DFT results

Q: What does PBE+D3(BJ) give for Nb3WS7Se [P3m1] (-0.5% biaxial strain in the (0001) plane)?
A: The relative change in the (0001) interplanar spacing is 0.159 %.

Task: estimate the DFT (PBE) result for LaBiAl2O6 [R32] (+0.75% biaxial strain in the (0001) plane).
Answer: relative change in the (0001) interplanar spacing -0.355 %

Q: What does DFT (PBEsol) give for Gd2Mg3Ca3 [R-3m] (+2.4% biaxial strain in the (0001) plane)?
A: The relative change in the (0001) interplanar spacing is -0.632 %.

Task: estimate the r2SCAN+D3(BJ) result for MoWSe2Te2 [P-6m2] (+1% biaxial strain in the (0001) plane).
Answer: relative change in the (0001) interplanar spacing -0.453 %

Task: estimate the rVV10 result for FeBr3 [R-3] (-2.4% biaxial strain in the (0001) plane).
Answer: relative change in the (0001) interplanar spacing 1.308 %

Q: What does DFT (PBEsol) give for Mg2GeSiO6 [R3] (-2% biaxial strain in the (0001) plane)?
A: The relative change in the (0001) interplanar spacing is 1.052 %.

Q: What does DFT (PBE) give for SnZn2SiO6 [R3] (+2% biaxial strain in the (0001) plane)?
A: The relative change in the (0001) interplanar spacing is -0.812 %.

Q: What does DFT (PBEsol) give for MgZnO2 [R-3m] (+2% biaxial strain in the (0001) plane)?
A: The relative change in the (0001) interplanar spacing is -1.240 %.

Q: What does PBE+D3(BJ) give for GaInSeTe [R3m] (+1.5% biaxial strain in the (0001) plane)?
A: The relative change in the (0001) interplanar spacing is -1.084 %.

Task: estimate the PBE+D3(BJ) result for YBiTe3 [R3m] (-0.8% biaxial strain in the (0001) plane).
Answer: relative change in the (0001) interplanar spacing 0.620 %

Q: What does DFT (PBE) give for Ge7Si [P3m1] (+0.5% biaxial strain in the (0001) plane)?
A: The relative change in the (0001) interplanar spacing is -0.164 %.

Q: What does DFT (PBEsol) give for PbTi2C MAX phase (+0.75% biaxial strain in the (0001) plane)?
A: The relative change in the (0001) interplanar spacing is -0.386 %.

Q: What does PBE+D3(BJ) give for ZrBr [R-3m] (+0.8% biaxial strain in the (0001) plane)?
A: The relative change in the (0001) interplanar spacing is -0.372 %.

Q: What does DFT (PBEsol) give for Sr2BN2Br [R-3m] (-3% biaxial strain in the (0001) plane)?
A: The relative change in the (0001) interplanar spacing is 2.568 %.

Q: What does PBE+D3(BJ) give for Ga2In2SSe3 [P3m1] (-1% biaxial strain in the (0001) plane)?
A: The relative change in the (0001) interplanar spacing is 0.652 %.

Q: What does PBE+D3(BJ) give for In3GaSe3S [P3m1] (-1.6% biaxial strain in the (0001) plane)?
A: The relative change in the (0001) interplanar spacing is 1.094 %.